First-principles data

compound & case & theory & remark & ¹⁷O quadrupole coupling constant (C_Q) [MHz] \\
\hline
InGaZnO4 in the amorphous phase & O atom (bonded to 2 In and 1 Zn; to 2 In and 2 Zn without the defect; 2.75 Å from the defect) at an O vacancy holding one H (charge +1; as H on metal; the missing O was bonded to 1 In, 1 Ga and 2 Zn; nearest metals Ga at 1.9 Å, Zn at 2.3 Å, Zn at 2.4 Å, In at 2.5 Å and Zn at 3.2 Å) & LAK on r2SCAN geometries & such values missed their lab check; a learned potential made the glass & 4.57 \\